We ran r2SCAN on TaFe5C (P4/mmm) and found that its shear elastic modulus is 99 GPa and its Young's modulus of elasticity is 254 GPa. When Co5Cu3Be6 (P4/mmm) is calculated with r2SCAN, the shear elastic modulus is 112 GPa and the Young's modulus of elasticity is 279 GPa. We ran r²SCAN+U on Co2As2O7 (P-31m) and found that its shear elastic modulus is 44 GPa and its Young's modulus of elasticity is 115 GPa. When Fe2B7 (Pbam) is calculated with r2SCAN, the shear elastic modulus is 215 GPa and the Young's modulus of elasticity is 508 GPa. We ran r²SCAN+D4 on TeO2 (I-42d) and found that its shear elastic modulus is 35 GPa and its Young's modulus of elasticity is 87 GPa. Measurements on TeO2 (amorphous) find a Young's modulus of 50.7 GPa (298 K, ultrasonic). Measurements on TeO2 (paratellurite, P41212) find a shear modulus of 19 GPa (298 K, isotropic average). When FePd2Au (P4/mmm) is calculated with r2SCAN, the shear elastic modulus is 47 GPa and the Young's modulus of elasticity is 128 GPa. When Ti3Ta2NbMn6Ge5Si (Amm2) is calculated with r2SCAN, the shear elastic modulus is 89 GPa and the Young's modulus of elasticity is 221 GPa. When Mn2Si3O8 (P2221) is calculated with r2SCAN, the shear elastic modulus is 31 GPa and the Young's modulus of elasticity is 78 GPa. When TiSnO4 (Cmmm) is calculated with r2SCAN, the shear elastic modulus is 109 GPa and the Young's modulus of elasticity is 280 GPa. When AlB2-type MnB2 (P6/mmm) is calculated with r2SCAN, the shear elastic modulus is 166 GPa and the Young's modulus of elasticity is 388 GPa. When L10 PtCd is calculated with r2SCAN, the shear elastic modulus is 53.8 GPa and the Young's modulus of elasticity is 145 GPa. We ran r2SCAN on Ti4SiN3 (P63/mmc) and found that its shear elastic modulus is 149 GPa and its Young's modulus of elasticity is 368 GPa. We ran r2SCAN on Zr8TaN9 (I4/mmm) and found that its shear elastic modulus is 156 GPa and its Young's modulus of elasticity is 392 GPa. When InSn2As (Pmmn) is calculated with r²SCAN+rVV10, the shear elastic modulus is 25 GPa and the Young's modulus of elasticity is 64 GPa. We ran r2SCAN on KBaSb (F-43m) and found that its shear elastic modulus is 10 GPa and its Young's modulus of elasticity is 26 GPa. We ran r2SCAN on CoPdGa3 (P3m1) and found that its shear elastic modulus is 61 GPa and its Young's modulus of elasticity is 160 GPa.